1. rhombohedral Zr2CN (space group R-3m, rhombohedral): r2SCAN net magnetization 0.0 Bohr magnetons per atom
2. tetragonal PtBeSi (space group P4/nmm, tetragonal): r2SCAN net magnetization 0.0 Bohr magnetons per atom
3. rhombohedral ErNb4C5 (space group R-3m, rhombohedral): r2SCAN (remark: 4f moments left out) net magnetization 0.0 Bohr magnetons per atom
4. orthorhombic BiAuO3 (space group Pnma, orthorhombic): r2SCAN net magnetization 0.0 Bohr magnetons per atom
5. V2Pd2Ga (space group I4/mmm): PBE net magnetization 0.0 Bohr magnetons per atom
6. orthorhombic NaScGeO4 (space group Pnma, orthorhombic): r2SCAN net magnetization 0.0 Bohr magnetons per atom
7. hexagonal Sm3CuGeS7 (space group P6_3, hexagonal): r2SCAN (remark: 4f moments left out) net magnetization 0.0 Bohr magnetons per atom
8. Sn(SeO3)2 (space group P21/c): r2SCAN net magnetization 0.0 Bohr magnetons per atom
9. SbAsP2 (space group Cm): r²SCAN+rVV10 net magnetization 0.0 Bohr magnetons per atom
10. hexagonal ZrPdSb (space group P6_3mc, hexagonal): r2SCAN net magnetization 0.0 Bohr magnetons per atom
11. ZnSb2O4 (space group P42/mbc): r2SCAN net magnetization 0.0 Bohr magnetons per atom
12. cubic CaTiF6 (space group Fm-3m, cubic): r2SCAN net magnetization 0.0 Bohr magnetons per atom
13. tetragonal LaIrC (space group P4/mmm, tetragonal): r²SCAN+rVV10 net magnetization 0.0 Bohr magnetons per atom
14. monoclinic Cd5(BO3)3Br (space group Cm, monoclinic): LDA net magnetization 0.0 Bohr magnetons per atom
15. half-Heusler ScPtSb: r2SCAN net magnetization 0.0 Bohr magnetons per atom
16. rhombohedral Li5Ba2Cu4 (space group R3m, rhombohedral): r2SCAN net magnetization 0.1 Bohr magnetons per atom
17. tetragonal YbNiGeF (space group P4/nmm, tetragonal): r2SCAN net magnetization 0.0 Bohr magnetons per atom
18. orthorhombic Au2O3 (space group Fdd2, orthorhombic): r2SCAN net magnetization 0.0 Bohr magnetons per atom
19. Na4CuAgAs2 (space group Pmma): r²SCAN+rVV10 net magnetization 0.0 Bohr magnetons per atom
20. tetragonal Cu2Sb (space group I4/mmm, tetragonal): r2SCAN net magnetization 0.0 Bohr magnetons per atom
21. cubic K2PtBr6: r2SCAN net magnetization 0.0 Bohr magnetons per atom
22. Al4Te3SBr4 (space group P1): r²SCAN+rVV10 net magnetization 0.0 Bohr magnetons per atom
23. orthorhombic K4HfTe4 (space group Pnma, orthorhombic): r²SCAN+rVV10 net magnetization 0.0 Bohr magnetons per atom
24. orthorhombic SrLu2O(BO3)2 (space group Pnma, orthorhombic): r2SCAN net magnetization 0.0 Bohr magnetons per atom
25. monoclinic TlLuZrF10 (space group P2_1, monoclinic): r2SCAN net magnetization 0.0 Bohr magnetons per atom
26. orthorhombic Cs2CaSnH6 (space group Amm2, orthorhombic): r2SCAN net magnetization 0.0 Bohr magnetons per atom
27. orthorhombic PbIBr (space group Pnma, orthorhombic): r²SCAN+rVV10 net magnetization 0.0 Bohr magnetons per atom
28. Zr4C3Se (space group R-3m): PBEsol net magnetization 0.0 Bohr magnetons per atom
29. rhombohedral Na4CdSb2 (space group R-3m, rhombohedral): r²SCAN+rVV10 net magnetization 0.0 Bohr magnetons per atom
30. cubic RbCaRhH6 (space group F-43m, cubic): r2SCAN net magnetization 0.0 Bohr magnetons per atom
31. orthorhombic KBePO4 (space group Pna2_1, orthorhombic): r²SCAN+rVV10 net magnetization 0.0 Bohr magnetons per atom
32. (NO2)(ClF2) (space group P2/m): r²SCAN+D4 net magnetization 0.0 Bohr magnetons per atom